Simulation summary

compound; space group; method; result
ZnInAsSe; R3m, No. 160; r2SCAN+rVV10; theoretical band gap 0.60 eV
Li4Ag4Sn; I4/mmm, No. 139; r2SCAN+rVV10; enthalpy of formation -0.20 eV atom⁻¹
BaSr3Mn4O12; P-6m2; r2SCAN+U; "shear modulus G 79 GPa; tensile modulus 199 GPa"
BeSiAsP; Cc, No. 9; DFT-r2SCAN; "shear modulus G 70 GPa; tensile modulus 167 GPa"